Na6AuBr8 (sodium gold bromide) (I4/mmm, No. 139) / r2SCAN+rVV10 / electron density of states mass 16 m_e / effective density of conduction states at 300 K 1.6e+21 per cm³ / distance to the next conduction band of its spin 2.22 eV / hole mass 11 m_e / hole density of states mass 6.7 m_e / effective density of valence states at 300 K 4.3e+20 per cm³
MgFeCl5 (magnesium iron chloride) (C2/c, No. 15) / r2SCAN+U+rVV10 / electron density of states mass 21 m_e / effective density of conduction states at 300 K 2.4e+21 per cm³ / distance to the next conduction band of its spin 0.00 eV / hole mass 11 m_e / hole density of states mass 12 m_e / effective density of valence states at 300 K 1e+21 per cm³